DFT results

| formula | system | theory | remark | result |
|---|---|---|---|---|
| W(110) (clean surface) | reaction HfI4 → HfI3* + I* at a full inhibitor layer of acetylacetone (enol) (bound by Hacac → C5H7O2* + ½ H2; 2.7 per nm²), less one molecule per cell,, 1.48 nm² periodic slab, gas held at 10 Pa | transition-state theory on r2SCAN+rVV10 | not checked against measurements; the product can fall back, so it assumes a further step that takes 1 s; with estimated vibrations | log10 of the net rate per site in s⁻¹ at 150 °C, ignoring competing reactions -6.6; log10 of the net rate per site in s⁻¹ at 250 °C, ignoring competing reactions -5.2; log10 of the net rate per site in s⁻¹ at 350 °C, ignoring competing reactions -4.2 |
| bare Ru(0001) | reaction [C5HF6O2]* + Hf(NMe2)4 → NMe2* + [C5HF6O2]Hf(NMe2)3* (Hf(NMe2)4 = tetrakis(dimethylamido)hafnium) at a full inhibitor layer of hexafluoroacetylacetone (enol) (bound by Hhfac → C5HO2F6* + ½ H2; 2.5 per nm²), 1.57 nm² cell, gas at 10 Pa | transition-state theory on optB88-vdW//r2SCAN+rVV10 | not checked against measurements; from a constrained structure, not a true saddle; the final products' energy is unknown; with estimated vibrations | log10 of the net rate per site in s⁻¹ at 150 °C, ignoring competing reactions -28.3; log10 of the net rate per site in s⁻¹ at 250 °C, ignoring competing reactions -24.2; log10 of the net rate per site in s⁻¹ at 350 °C, ignoring competing reactions -21.4 |
| amorphous SiO2 with 4.1 OH/nm² | reaction [C4H10O2Si]H* + Ru(EtCp)2 → [C4H10O2Si]Ru(EtCp)* + EtCpH (Ru(EtCp)2 = bis(ethylcyclopentadienyl)ruthenium) at a full inhibitor layer of butyltrihydroxysilane (bound by Si(nBu)(OH)3 + H* → SiC4H11O2* + H2O; 2.8 per nm²), 1.45 nm² periodic slab, gas held at 10 Pa | transition-state theory on r2SCAN+rVV10 | not checked against measurements; one patch of a glass that a learned potential made; the slab has a lower form; with estimated vibrations | log10 of the net rate per site in s⁻¹ at 150 °C, ignoring competing reactions -19.9; log10 of the net rate per site in s⁻¹ at 250 °C, ignoring competing reactions -16.0; log10 of the net rate per site in s⁻¹ at 350 °C, ignoring competing reactions -13.4 |
| NH2/NH-terminated amorphous Si3N4 (4.3 NH2/nm², 4.3 NH/nm²) | reaction [C2H3O2]* + MoOF4 → F* + [C2H3O2]MoOF3 at a full inhibitor layer of acetic acid (bound by AcOH + NH2* → C2H3O2* + NH3; 4.3 per nm²), 1.16 nm² periodic slab, gas held at 10 Pa | transition-state theory on HSE06-D3(BJ)//r2SCAN+rVV10 | not checked against measurements; a higher saddle may lie on the way; an unconfirmed saddle; its edge-sharing tetrahedra may be unusually reactive; its electronic state is in doubt; one patch of a glass that a learned potential made; the by-product is still bonded; the slab has a lower form; with estimated vibrations | log10 of the net rate per site in s⁻¹ at 250 °C, ignoring competing reactions -9.4; log10 of the net rate per site in s⁻¹ at 400 °C, ignoring competing reactions -7.0; log10 of the net rate per site in s⁻¹ at 550 °C, ignoring competing reactions -5.4 |
| bare TiN(100) | reaction Hf(MeCp)2Me(OMe) → Hf(MeCp)2Me* + OMe* (Hf(MeCp)2Me(OMe) = methoxo(methyl)bis(methylcyclopentadienyl)hafnium), 1.16 nm² cell, gas at 10 Pa | transition-state theory on optB88-vdW//r2SCAN+rVV10 | r2SCAN+rVV10 missed its lab check on sticking probabilities; the product can fall back, so it assumes a further step that takes 1 s; with estimated vibrations | log10 of the net rate per site in s⁻¹ at 150 °C, ignoring competing reactions -3.9; log10 of the net rate per site in s⁻¹ at 250 °C, ignoring competing reactions -6.4; log10 of the net rate per site in s⁻¹ at 350 °C, ignoring competing reactions -8.1; log10 of the net rate per site in s⁻¹ at 450 °C, ignoring competing reactions -9.3 |
| amorphous Al2O3 with 7.2 OH/nm² | reaction [C6H13S]* + Mo(CO)6 → [C6H13S]Mo(CO)5* + CO at a full inhibitor layer of hexanethiol (bound by HexSH + OH* → C6H13S* + H2O; 4.5 per nm²), 1.11 nm² periodic slab, gas held at 10 Pa | transition-state theory on r2SCAN+rVV10 | not checked against measurements; from a constrained structure, not a true saddle; one patch of a glass that a learned potential made; the slab has a lower form; with estimated vibrations | log10 of the net rate per site in s⁻¹ at 150 °C, ignoring competing reactions -30.5; log10 of the net rate per site in s⁻¹ at 250 °C, ignoring competing reactions -24.8; log10 of the net rate per site in s⁻¹ at 350 °C, ignoring competing reactions -20.8 |
| amorphous HfO2 with 6.7 OH/nm² | reaction O-[C5H13O2Si]* + Hf(NMe2)4 → O-Hf(NMe2)3* + [C5H13O2Si]NMe2* (Hf(NMe2)4 = tetrakis(dimethylamido)hafnium) at a full inhibitor layer of trimethoxy(propyl)silane (bound by Si(nPr)(OMe)3 + H* → SiC5H13O2* + CH4O; 2.5 per nm²), 1.19 nm² periodic slab, gas held at 10 Pa | transition-state theory on optB88-vdW//r2SCAN+rVV10 | not checked against measurements; from a constrained structure, not a true saddle; one patch of a glass that a learned potential made; the final products' energy is unknown; with estimated vibrations | log10 of the net rate per site in s⁻¹ at 150 °C, ignoring competing reactions -39.5; log10 of the net rate per site in s⁻¹ at 250 °C, ignoring competing reactions -33.5; log10 of the net rate per site in s⁻¹ at 350 °C, ignoring competing reactions -29.3 |